InPd2SrSi [No. 129] was studied in HISS, where its average DOS within approximately ±0.4 eV of the Fermi level equals 0.421 states/eV per atom.

Within PBEsol, a V_{Ti}^{0} center (14-fold site) in InTi3O [No. 63] (cell size N_atoms = 30) is found to have an average DOS within approximately ±0.4 eV of the Fermi level of 0.732 states/eV per atom.

Within HSE03, a V_{Zr}^{0} center in AgZrHf [No. 129] (cell size N_atoms = 24) is found to have an average DOS within approximately ±0.4 eV of the Fermi level of 0.826 states/eV per atom.

Within PBEsol, Al3NiAuPtZr2Hf [No. 44] is found to have an average DOS within approximately ±0.4 eV of the Fermi level of 0.546 states/eV per atom and a formation energy referenced to the Amm2 phases of HfZr2Pt2NiAl3 and HfZr2Au2NiAl3 of 6.013 meV per atom.

Al2ScSi [No. 123] was studied in HISS, where its average DOS within approximately ±0.4 eV of the Fermi level equals 0.307 states/eV per atom.

A W_{Nb} center in Cr3Si-type RhNb3 (x_W = 16.7%) was studied in WC, where its average DOS within approximately ±0.4 eV of the Fermi level equals 0.990 states/eV per atom.

Within r2SCAN+SOC, a V_{Sb}^{0} center in Rh8ZrSb2 [No. 71] (cell size N_atoms = 33) is found to have an average DOS within approximately ±0.4 eV of the Fermi level of 0.876 states/eV per atom.

A V_{Al}^{0} center (next to 8 Cu and 4 Ni) in Al2Cu5Ni [No. 123] (cell size N_atoms = 32) was studied in PBEsol, where its average DOS within approximately ±0.4 eV of the Fermi level equals 0.390 states/eV per atom.

Within r2SCAN, AlTi5Sb2 [No. 15] is found to have an average DOS within approximately ±0.4 eV of the Fermi level of 0.841 states/eV per atom.

Within optB86b-vdW, a H_{i}^{0} center in Al3GaPt4La2 [No. 115] (cell size N_atoms = 40) is found to have an average DOS within approximately ±0.4 eV of the Fermi level of 0.667 states/eV per atom.

Within PBEsol, a neutral Ca-on-Mg antisite (14-fold site) in CaMg6Cu6 [P6/mmm] (39-atom cell) is found to have an average DOS within approximately ±0.4 eV of the Fermi level of 0.431 states/eV per atom.

A C_{i}^{0} center in Cu2Au [No. 194] (cell size N_atoms = 36) was studied in BEEF-vdW, where its average DOS within approximately ±0.4 eV of the Fermi level equals 0.309 states/eV per atom.

Within MS-PBEl, GaPdO2 [No. 194] is found to have an average DOS within approximately ±0.4 eV of the Fermi level of 0.129 states/eV per atom.

A neutral Sc vacancy (next to 12 Sc) in YSc4 [I4/mmm] (25-atom cell) was studied in PBEsol, where its average DOS within approximately ±0.4 eV of the Fermi level equals 1.780 states/eV per atom.

Within LDA, NiCo3SiGe [No. 31] is found to have an average DOS within approximately ±0.4 eV of the Fermi level of 0.971 states/eV per atom, a spin polarisation near the Fermi level of -14.83 % and a highest spin moment of any atom of 0.398 Bohr magnetons.

A Ru_{Al} center in CsCl-type rhodium aluminide (x_Ru = 12.5%) was studied in HSE06, where its average DOS within approximately ±0.4 eV of the Fermi level equals 0.311 states/eV per atom, its spin polarisation near the Fermi level equals -18.72 % and its highest spin moment of any atom equals 2.548 Bohr magnetons.

SnTiHf2S6Se2 [No. 8] was studied in r2SCAN-L, where its average DOS within approximately ±0.4 eV of the Fermi level equals 0.162 states/eV per atom.

ZnRh4Hf2Mg [No. 166] was studied in r2SCAN (remark: doubtful), where its average DOS within approximately ±0.4 eV of the Fermi level equals 0.254 states/eV per atom.

Within rev-vdW-DF2, a Nb_{Sc} center (site 2 of 3) in SnIr6Sc5 [No. 12] (substitution level 1/10) is found to have an average DOS within approximately ±0.4 eV of the Fermi level of 0.346 states/eV per atom.

ordered Ba0.5Ca0.5 [No. 166] was studied in r2SCAN, where its average DOS within approximately ±0.4 eV of the Fermi level equals 1.399 states/eV per atom.

Within HSE06, a neutral O interstitial in Sc6MnAs2 [P-62m] (27-atom cell) is found to have an average DOS within approximately ±0.4 eV of the Fermi level of 0.508 states/eV per atom.

Within r2SCAN, HfC2 [No. 65] is found to have an average DOS within approximately ±0.4 eV of the Fermi level of 0.163 states/eV per atom.

Within TM, RuSn2 [I4/mcm] is found to have an average DOS within approximately ±0.4 eV of the Fermi level of 0.675 states/eV per atom.

Within HISS, Ti2WCuAl8 [Amm2] is found to have an average DOS within approximately ±0.4 eV of the Fermi level of 0.302 states/eV per atom.